Simulation summary

Q: What does hybrid DFT (HSE06) give for a neutral Ge vacancy in Mo2Ru3Si3Ge2 (P2/m) (30-atom cell, from the pure elements) (remark: doubtful: it includes the strain energy of another functional's geometry)?
A: The defect formation energy is 0.76 eV.

Q: What does WC give for neutral Rh_Al in orthorhombic RhPtAl₂ (Cmmm) (32-atom cell, from the pure elements) (remark: doubtful: it includes the strain energy of another functional's geometry)?
A: The defect formation energy is 1.43 eV.

Task: estimate the MACE-MPA-0+D3(BJ) (machine-learned potential) result for a neutral Al vacancy in Sr3AlO4H (I4/mcm) (36-atom cell, from the pure elements).
Answer: defect formation energy 7.44 eV

Q: What does r²SCAN+D3(BJ) give for neutral V_Y (next to 2 Ga, 6 Rh and 6 Y) in monoclinic Y₆Rh₅Ga (C2/m) (24-atom cell, from the pure elements) (remark: doubtful: it includes the strain energy of another functional's geometry)?
A: The defect formation energy is 2.10 eV.

Q: What does DFT (PBEsol) give for neutral V_Mg (8-fold site) in tetragonal Mg₄Au₃Ga (P4/mmm) (32-atom cell, from the pure elements) (remark: doubtful)?
A: The defect formation energy is 1.73 eV.

Q: What does DFT (PBEsol) give for a neutral Cu vacancy (next to 12 Cu) in AgCu3 (P4/mmm) (32-atom cell, Cu-rich)?
A: The defect formation energy is 1.18 eV.

Q: What does DFT (PBEsol) give for neutral V_S (3-fold site) in hexagonal La₄MnOS₆ (P6₃mc) (24-atom cell, from the pure elements) (remark: not the ground state)?
A: The defect formation energy is 3.72 eV.

Task: estimate the OFR2 result for neutral Al_Ga (next to 4 As) in orthorhombic ordered Ga₀.₄Al₀.₆P₀.₂As₀.₈ (Imm2) (30-atom cell, from the pure elements) (remark: doubtful: it includes the strain energy of another functional's geometry).
Answer: defect formation energy -0.32 eV

Task: estimate the SevenNet-l3i5 (machine-learned potential) result for a neutral Fe vacancy in NbFeNiGa (F-43m) (32-atom cell, from the pure elements).
Answer: defect formation energy 0.16 eV

Task: estimate the vdW-DF result for neutral V_Ga in famatinite-type In₀.₇₅Ga₀.₂₅As (32-atom cell, from the pure elements) (remark: doubtful: it includes the strain energy of another functional's geometry).
Answer: defect formation energy 2.26 eV

Q: What does r²SCAN+rVV10 give for neutral Rh_Ta in tetragonal TaRu₂Rh (P4/mmm) (32-atom cell, from the pure elements)?
A: The defect formation energy is 2.06 eV.

Q: What does DFT (r2SCAN) give for neutral V_Se in a sheet of ordered GeS₀.₅Se₀.₅ (32-atom cell, from the pure elements) (remark: doubtful: it includes the strain energy of another functional's geometry)?
A: The defect formation energy is 2.05 eV.

Q: What does DFT (LDA) give for a neutral As vacancy (site 2 of 3) in Al6As5Sb (C222) (24-atom cell, from the pure elements) (remark: doubtful: it includes the strain energy of another functional's geometry)?
A: The defect formation energy is 4.01 eV.

Q: What does MACE-MPA-0 (machine-learned potential) give for a neutral Ni-on-Co antisite (site 3 of 4) in Fe8Co7Ni (I4/mmm) (32-atom cell, from the pure elements)?
A: The defect formation energy is 0.32 eV.

Q: What does MACE-MPA-0 (machine-learned potential) give for neutral Vac_V (15-fold site) in hexagonal V₅P₃ (P6₃/mcm) (32-atom cell, P-rich)?
A: The defect formation energy is 0.62 eV.

Task: estimate the DFT (LDA) result for a neutral Se-on-Sb antisite (5-fold site) in KSb2Se4 (P-1) (28-atom cell, from the pure elements) (remark: doubtful: it includes the strain energy of another functional's geometry).
Answer: defect formation energy 1.54 eV

Q: What does DFT (r2SCAN) give for neutral Hg_Zr in rhombohedral ZrHgS₂ (R3̄m) (28-atom cell, from the pure elements) (remark: doubtful: it includes the strain energy of another functional's geometry)?
A: The defect formation energy is 5.32 eV.

Task: estimate the DFT (LDA) result for neutral V_P (site 1 of 4) in trigonal InGa₂P₂As (P3m1) (36-atom cell, from the pure elements) (remark: doubtful: it includes the strain energy of another functional's geometry).
Answer: defect formation energy 3.46 eV

Task: estimate the mBEEF result for neutral V_N (site 1 of 3) in trigonal Hf₅TiC₃N₃ (P3m1) (36-atom cell, from the pure elements) (remark: doubtful: it includes the strain energy of another functional's geometry).
Answer: defect formation energy 2.75 eV

Q: What does hybrid DFT (HSE06) give for neutral Hg_Cd (site 1 of 2) in orthorhombic ordered Cd₀.₇₅Hg₀.₂₅Se (Pmc2₁) (32-atom cell, from the pure elements)?
A: The defect formation energy is 0.92 eV.

Q: What does DFT (r2SCAN) give for neutral V_Cd (site 4 of 5) in rhombohedral ordered Cd₀.₆₂₅Zn₀.₃₇₅Se₀.₂₅Te₀.₇₅ (R3m) (48-atom cell, from the pure elements)?
A: The defect formation energy is 2.62 eV.

Q: What does MACE-MPA-0 (machine-learned potential) give for neutral Liᵢ in orthorhombic La₂GeS₅ (Pbam) (32-atom cell, from the pure elements)?
A: The defect formation energy is -1.96 eV.

Task: estimate the PET-OMat-S (machine-learned potential) result for neutral Hᵢ in hexagonal Cd₂HgS₃ (P6₃mc) (36-atom cell, from the pure elements).
Answer: defect formation energy 0.60 eV

Q: What does SevenNet-l3i5 (machine-learned potential) give for a neutral Pd vacancy (4-fold site) in La2Pd4P3 (C2) (36-atom cell, from the pure elements)?
A: The defect formation energy is 1.07 eV.